Computed values

The (010) surface of Sr2Sc2O5 [C2/m] (4.1 Å film) was studied in HISS, where its calculated band gap equals 4.6 eV. The (001) surface of orthorhombic In2BiTe [Cmcm] (12.3 Å thick) was studied in r²SCAN+D4, where its surface energy equals 0.3 J/m2. Within DFT (PBEsol), tetragonal Ag2AuVSe4 [P-42m] is found to have an energy of formation of -0.3 eV/atom. Within HISS, the (100) surface of orthorhombic SrMgGe [Pnma] (7.8 Å thick) is found to have a calculated band gap of 0.3 eV. The (11-20) surface of hexagonal SrAgCu [P-6m2] (13.4 Å thick) was studied in mBEEF (remark: doubtful: it includes the strain energy of another functional's geometry), where its surface energy equals 0.7 J/m2. Within SCAN, a molybdenum substitutional on hafnium (Mo_Hf) in 1T-HfSe2 (1 in every 9 substituted) (remark: doubtful: it includes the strain energy of another functional's geometry) is found to have a substitution energy of 3.9 eV. A nanosheet of monoclinic TaPt2S2Se4 [Cm] (2-layer) was studied in r²SCAN+D3(BJ) (remark: doubtful), where its work function equals 4.9 eV. rhombohedral Hf4Zr2TiN7 [R3m] was studied in DFT (PBEsol), where its energy of formation equals -1.9 eV/atom. monoclinic Hg2MgZn3SSe5 [Cm] was studied in DFT-LDA (remark: doubtful: it includes the strain energy of another functional's geometry), where its energy of formation equals -0.6 eV/atom. A gallium substitutional on zinc (Ga_Zn) (next to 6 Cu and 8 Zn) in tetragonal Cu4Zn3 [I4/mmm] (1 in every 15 substituted) was studied in HSE06 hybrid DFT, where its density of states within about 0.4 eV of the Fermi level equals 0.202 states/eV per atom. A neutral indium self-interstitial (In_i) in monoclinic InCoTiSe3 [P21/m] (pure-element reservoirs, 36-atom supercell) was studied in AM05 (remark: doubtful: it includes the strain energy of another functional's geometry), where its defect formation energy equals 0.7 eV. triclinic SrCaIn2Al2TeSe7 [P1] was studied in DFT (PBEsol), where its energy of formation equals -1.0 eV/atom. triclinic Cu4In4Te3SeS4 [P1] was studied in r2SCAN meta-GGA, where its shear modulus (Hill average) equals 23.16 GPa, its Young's modulus (Hill average) equals 61.45 GPa, its highest zone-centre vibration of the computed cell equals 327.0 cm⁻¹, its energy of mixing from CuInSeS and CuInTeS in the P1 structure equals 4.411 meV/atom, its Poisson's ratio (Hill average) equals 0.327 and its longitudinal speed of sound in a polycrystal equals 4.063 km/s. The (101) surface of tetragonal Ru4FeGa5 [P4/mmm] (11.7 Å thick) was studied in HSE03 (remark: doubtful: it includes the strain energy of another functional's geometry), where its surface energy equals 2.3 J/m2. Within DFT-LDA, a neutral phosphorus monovacancy (V_P) (site 5 of 6) in monoclinic In3GaAl2P6 [Cm] (36-atom simulation cell) is found to have a calculated widest gap near the Fermi level of 0.722 eV and a calculated gap between filled and empty levels of 0.000 eV. monoclinic BaSrAg2Sb2Se6 [Pm] was studied in MS1, where its energy of mixing from BaAgSbSe3 and SrAgSbSe3 in the P21/m structure equals 2.924 meV/atom.